Simulation summary

ωB97M-V//ωB97X-D3(BJ) gives the Ru⁻ + S channel of DEA to gaseous RuS (remark: not checked against measurements; an atom's spin-orbit lowering may be too small) a thermochemical onset at 0 K of 2.98 eV.